First-principles data

[r2SCAN+D3(BJ)] Mo3Ir (Pm-3n), Ti_Mo defect, sublattice concentration 1/24: substitution energy = -1.24 eV
[r2SCAN+D3(BJ)] Hf2Zr2NbS10 (P3m1), Se_S defect (site 4 of 10), sublattice concentration 1/30: substitution energy = 0.52 eV
[DFT (PBEsol)] TaCrN (P31m), S_N defect (site 2 of 2), sublattice concentration 1/9: substitution energy = 0.85 eV
[DFT (PBEsol)] Ti5ZnAl2 (C2/m), Sn_Al defect, sublattice concentration 1/8 (remark: doubtful: it relaxed to a cell whose proportions differ from the given one's by over 8%): substitution energy = 0.15 eV
[MACE-MPA-0+D3(BJ) (machine-learned potential)] In3AlPAs3 (Pmm2), Hg substituting for Al, 1 in 4: substitution energy = 1.27 eV
[r2SCAN meta-GGA] cubic PdSe2, As_Pd defect, sublattice concentration 1/8: substitution energy = 1.48 eV
[PET-OMat-S (machine-learned potential)] WAl5 (P6_322), Sb_Al defect (site 1 of 3), sublattice concentration 1/30: substitution energy = 1.79 eV
[DFT (PBEsol)] SnGaF5 (C2/c), Tl_Sn defect, sublattice concentration 1/4: substitution energy = 1.71 eV
[DFT-LDA] Zn3S2Se (P21), Al substituting for Zn (site 2 of 3), 1 in 12 (remark: doubtful: it includes the strain energy of another functional's geometry): substitution energy = 1.09 eV
[MS1] Cs2Ge3Te5 (C2/m), Ba substituting for Cs, 1 in 6 (remark: doubtful: it includes the strain energy of another functional's geometry): substitution energy = -1.27 eV
[DFT (PBEsol)] AuTlSb (Pna2_1), Ag_Tl defect (site 2 of 2), sublattice concentration 1/8: substitution energy = 0.68 eV
[PBEsol+D3(BJ)] Al3P2As (Cmc2_1), Pb_Al defect (site 2 of 3), sublattice concentration 1/36 (remark: doubtful: it includes the strain energy of another functional's geometry): substitution energy = 2.33 eV
[vdW-DF3-opt1] 1T-HfTe2 (P-3m1), Zn_Hf defect, sublattice concentration 1/9 (remark: doubtful: it includes the strain energy of another functional's geometry): substitution energy = 2.87 eV
[DFT (PBEsol)] Sr3Ga2As4 (C2/c), Na_Sr defect (6-fold site), sublattice concentration 1/12: substitution energy = 1.86 eV
[SOGGA] PdF4 (I41md), Ag substituting for Pd, 1 in 8 (remark: doubtful: it includes the strain energy of another functional's geometry): substitution energy = 2.01 eV
[PET-MAD-S 1.6 (machine-learned potential)] cubic TiAl3, Hg_Al defect, sublattice concentration 1/24: substitution energy = 0.67 eV